Calculated properties

As1 P1 Si1 Zn1 (space group I212121) was studied in r2SCANh, where its formation enthalpy equals -0.4 eV per atom.